formula & symmetry & functional & ion-to-ion electron-transfer cost over the orbitals' spread due to hopping & frontier d-band interaction-to-bandwidth ratio U/W (cRPA) & cRPA Hubbard U for the frontier d bands [eV] \\
\hline
CaV$_{2}$O$_{5}$ & No. 59 & constrained RPA (on r2SCAN's bands without spin) & 2.38 & 2.33 & 2.9 \\
NaBiCu$_{2}$F$_{8}$ & No. 97 & constrained RPA (on r2SCAN's bands without spin) & 14.71 & 13.32 & 5.6 \\